With rev-vdW-DF2, we obtain for the carbon-depositing step CHCH(C)O* → CHCHO* + C* on the (211) face of rhodium (remark: not checked against measurements) a reaction energy for separately adsorbed reactants and products of -0.89 eV.
With r2SCAN+rVV10, we obtain for the reaction Ta(NtBu)(NMe2)3 → Ta(NMe2)3* + NtBu* (Ta(NtBu)(NMe2)3 = (tert-butylimido)tris(dimethylamido)tantalum) on clean (0001) surface of ruthenium (A = 1.01 nm² per cell) (remark: not checked against measurements) a reaction energy with the products still adsorbed, referenced to the separated reactants of -3.85 eV.
With r2SCAN+rVV10//rev-vdW-DF2, we obtain for the reaction CHCCHCHCHC* → CCHCHCHC* + CH* on Cu(111) (remark: not checked against measurements) a reaction energy for separately adsorbed reactants and products of 1.26 eV.
With r2SCAN+rVV10, we obtain for the reaction OH* + imidazole → N2C3H3* + H2O on methylated amorphous SiO2 (a model of SiOCH), with 2.8 Si-CH3 and 1.4 OH per nm² (1.45 nm² cell) (remark: not checked against measurements; one patch of a glass that a learned potential made; the slab may have a lower form) a reaction energy with the products still adsorbed, referenced to the separated reactants of -0.09 eV, an E(separated products) − E(separated reactants) of 0.43 eV and a desorption energy of the gaseous by-product of 0.52 eV.